compound	method	remark	log10 k$_{des}$(200 °C) in s⁻¹	log10 k$_{des}$(300 °C) in s⁻¹	log10 k$_{des}$(400 °C) in s⁻¹
AlCl2I/Al3Sc(111) with mixed Al/Sc termination	detailed balance with unit sticking on optB88-vdW//rev-vdW-DF2	the same calculation in rev-vdW-DF2 missed its lab check on binding energies; some starts fell apart, so it may be short-lived	-6.0	-2.1	0.6
atomic Cl adsorbed on Al-terminated θ-CuAl2(001)	detailed balance with unit sticking on RPBE//rev-vdW-DF2	the same calculation in rev-vdW-DF2 missed its lab check on binding energies	-23.9	-17.3	-12.7
Cu(111) with adsorbed CH$_{3}$C(CH$_{2}$)OH	detailed balance with unit sticking on rev-vdW-DF2	this method missed its lab check on binding energies	10.3	11.3	11.9
CH3Cl adsorbed on Al/Ni-terminated NiAl(110)	detailed balance with unit sticking on rev-vdW-DF2	this method missed its lab check on binding energies	11.6	12.0	12.2